DFT results

1. interstitial H near the Al2O3/In-terminated InP(001) interface, 4.4 Å into the amorphous Al2O3 from interface 1, the upper cation-terminated (001) face of InP against Al2O3, bonded to 1 O at charge +1, bonded to 2 Al at charge -1: r2SCAN meta-GGA (remark: one site in one model; one charge is only metastable; its depth differs with its charge; the same calculation in HSE06 missed its lab check) transition level above valence band of InP (+1/0) 3.95 eV, transition level above valence band of InP (+1/-1) 2.15 eV
2. O vacancy in the interfacial region between HfO2 and the In-terminated InP(001) substrate, 2.1 Å into the amorphous HfO2 from interface 1, the upper cation-terminated (001) face of InP against HfO2, at a site bonded to 3 Hf: r2SCAN meta-GGA (remark: one site in one model; a metastable level in HSE06; includes a wider rearrangement of the stack; the carrier is trapped on other atoms nearby; not converged with the cell's size; the same calculation in HSE06 missed its lab check) transition level above valence band of InP (+1/0) 0.67 eV